Computed values

With r²SCAN with HSE06 band edges, we obtain for In on Sr's site in Sr2InNbO6 in P21/c a PL FWHM (300 K, hole capture, initial charge -1) of 0.63 eV.
With r²SCAN+rVV10 with HSE06 band edges, we obtain for interstitial Li in GeO in Pca21 (remark: further charges may be stable) a number of unpaired electrons per defect of charge +1 of 0.00 and a number of unpaired electrons per defect of charge 0 of 1.
With HSE06, we obtain for ordered AgTe0.5S1.5(110) surface in Cmc2_1 (2 S termination above Ag, from the bulk band edges) an electron affinity of 3.64 eV.
With HSE06 on a learned potential's paths, we obtain for zinc vacancy diffusion in alpha-zinc pyrovanadate (ion charge: 2, path: the easiest) a diffusion energy barrier of 0.90 eV.
With r²SCAN with HSE06 band edges, we obtain for the H_i defect in BaN10Si7 in Pc a transition level ε(+1/−1) measured from the VBM of 3.08 eV and a transition level ε(+1/−1) measured down from the CBM of 2.19 eV.
With r²SCAN+U, we obtain for the (01-12) surface of PbNiF6 in R-3 (ending in F over 2 F, from the bulk band edges) an electron affinity of 7.46 eV.
Calculations on the F_O defect in Ca2Sb2O7 (calcium pyroantimonate) in Imma (8h site at (0, 0.09, 0.27)) with r²SCAN with HSE06 band edges yield a number of unpaired electrons per defect of charge +1 of 0.00, a number of unpaired electrons per defect of charge 0 of 1 and a number of unpaired electrons per defect of charge -1 of 0.00.
With r²SCAN+rVV10 with HSE06 band edges, we obtain for the Sn_Bi defect in stibnite-type BiSbSe3 (remark: further charges may be stable) a zero-phonon energy for electron capture at a centre of charge 0 of 0.85 eV, a relaxation energy for electron capture in charge state 0 of 0.23 eV, an average phonon energy ⟨ħω⟩ for electron trapping at a defect of charge 0 of 17 meV, a lower-bound estimate of the Huang–Rhys parameter S for electron trapping in charge state 0 of 13.6, a classical barrier for nonradiative electron capture in the 0 charge state of 0.42 eV and an emission peak energy for radiative electron capture in charge state 0 of 0.62 eV.
Calculations on BiLa2(110) surface in I4/mmm (a half-occupied layer of La termination above LaBi) with r²SCAN+rVV10 yield a specific surface energy of 0.93 J m⁻².
With r2SCAN, we obtain for the random-alloy phase of Fe0.75Au0.25 in Im-3m an atomic volume of 13.5 Å³ per atom.
Calculations on the V_Ca defect in B2CaO6Sn in R-3 with r²SCAN with HSE06 band edges yield a number of unpaired electrons per defect of charge -1 of 1 and a number of unpaired electrons per defect of charge -2 of 0.00.
Calculations on the random-alloy phase of ZnGe0.5Si0.5N2 in Pna2_1 with HSE06 yield a calculated electronic band gap of 4.10 eV.
With r2SCAN, we obtain for ordered BaZr0.75Ti0.25O3(100) surface in I4mm (Ba4O4 termination above Zr3TiO8 and, on the other side, Zr3TiO8 termination above Ba4O4) an average surface energy of 1.14 J m⁻², an energy of filled surface states above the top of the valence band of 0.85 eV and a directionally averaged mean tensile surface stress f of 1.7 N/m.
With HSE06, we obtain for the Pb_Bi defect in epsilon-bismuth trioxide in Pccn a transition level ε(+1/−1) measured from the VBM of 0.89 eV and a transition level ε(+1/−1) measured down from the CBM of 2.39 eV.
With r2SCAN, we obtain for the (01-12) surface of ZnPtF6 in R-3 (ending in half a plane of F over 2 F and ZnPt) a calculated surface band gap of 2.26 eV.
Calculations on Au5GaMg(100) surface in P4/mmm (a half-occupied layer of MgAu2 termination above Au3Ga) with r2SCAN yield a work function φ of 4.57 eV.
With r2SCAN, we obtain for the (100) surface of Ce4Tm11S22 in C2/m (ending in S over Tm and S) a work function φ of 3.80 eV.
With r²SCAN with HSE06 band edges, we obtain for Al on Si's site in 3C-SiC in F-43m (in the growth that favours it most) a charge-state 0 formation energy (EF at the VB maximum) of 2.05 eV and a charge-state -1 formation energy (EF at the VB maximum) of 2.23 eV.
Calculations on the random-alloy phase of Co2Mn0.25Ta0.75Al in Fm-3m with r2SCAN yield a mean nearest-neighbour Co–Mn distance of 2.54 Å and a mean nearest-neighbour Co–Ta distance of 2.54 Å.
Calculations on the (010) surface of PrSiP3 in Pna21 (ending in P over Si2P) with r2SCAN yield a P surface-atom displacement along the outward normal, referenced to the slab center of 0.16 Å.
Calculations on Ni3GeTe2 in P63/mmc with r²SCAN+rVV10 yield a lattice strain on going from bulk to free-standing monolayer of -0.2 %, an interlayer distance in the bulk crystal of 8.24 Å and a closest atomic contact between neighboring layers of 3.84 Å.
Calculations on N_O-V_Y in cubic yttrium(III) oxide in Ia-3 with HSE06 (remark: N_O–v_Y(-4) may not be converged) yield a total spin moment for q = -4 of 0 μB.
With r2SCAN, we obtain for the neutral V_Li defect in Li2RhF6 (lithium hexafluororhodate(IV)) in P4_2/mnm (at the Li-rich extreme) a defect formation energy without geometry optimisation of 6.17 eV and a change in net magnetisation of 1 μB.
Calculations on the La_Sr defect in BaO3Sr2 in P-3m1 with HSE06 (remark: further charges may be stable) yield a transition level ε(+1/0) measured from the VBM of 4.14 eV and a transition level ε(+1/0) measured down from the CBM of 0.01 eV.